Task: estimate the PBEsol on r²SCAN+rVV10 geometries result for an unsupported (010) nanosheet comprising 6 cationic layers of orthorhombic Pca21-ZrO2 (polar axis along c, 2×1 supercell, clean surfaces, 2 La substituting for Zr in the second cation layer, 1 O vacancy, both per 54 Å² supercell) (remark: not checked against measurements).
Answer: solution energy (taking up hexagonal La2O3 and giving off monoclinic ZrO2) -0.115 eV per La and change on doping in the vacuum-level step (face near the dopants minus far face) -0.61 eV